Calculated properties

Within RPBE//r2SCAN+rVV10, the reaction PhSH → SPh* + H* (by S-H scission; PhSH = benzenethiol) on bare Mo(110) (1.12 nm² cell) (remark: not checked against measurements) is found to have a reaction energy (from the separated reactants to the adsorbed products) of -3.05 eV. Within rev-vdW-DF2, the reaction HCOOH* → HCO* + OH* on Ru(10-15) precovered with 0.6 cymene per nm² (1.69 nm² cell, cymene: p-cymene) (remark: not checked against measurements; an adsorbed state may be short-lived; the search may have missed a lower arrangement of the layer) is found to have a reaction energy (each species adsorbed separately) of -0.96 eV.